DFT results

MgZnTe$_2$ in I-42d
functional: HSEsol+SOC
remark: without LO-TO splitting
ω$_{max}$(Γ): 263 cm^-1

Ni8N in Fm-3m
functional: r2SCAN+SOC
density of states within about 0.2 eV of the Fermi energy: 1.176 states/eV per atom
highest spin moment of any atom: 0.799 Bohr magnetons
maximum absolute local orbital moment: 0.066 Bohr magnetons